Computed values

crystal	symmetry	system	functional	remark	formation energy per atom [eV/atom]
ZrPd2CoSi4	Pm	-	OFR2	doubtful: it includes the strain energy of another functional's geometry	-0.50
orthorhombic CaMgO$_{2}$	#59	-	MACE-MPA-0 (machine-learned potential)	-	-2.89
trigonal ordered HfSe$_{0.5}$S$_{0.5}$	#164	-	r²SCAN+rVV10	-	-1.44
tetragonal EuMgBi$_{2}$	#139	-	r²SCAN	-	-0.72
Bi9Se4S2	P-1	-	AM05	doubtful: it includes the strain energy of another functional's geometry	-0.20
FeIr2Al4	I4/mmm	-	r²SCAN	-	-0.65
cubic perovskite SrNiO$_{3}$	-	-	GGA-PBEsol	-	-1.59
hexagonal Zr$_{5}$As$_{4}$	#193	-	PET-MAD-S 1.6 (machine-learned potential)	-	-1.15
hexagonal MgAl$_{2}$B$_{6}$	#191	-	HSE	-	-0.12
Co8PtIr	P3m1	-	SevenNet-0 (machine-learned potential)	-	0.05
MgMnCoPt	P-43m	-	MACE-MPA-0 (machine-learned potential)	-	-0.27
cubic TaCo$_{2}$	#227	spins ferromagnetic	GGA-PBEsol	-	-0.26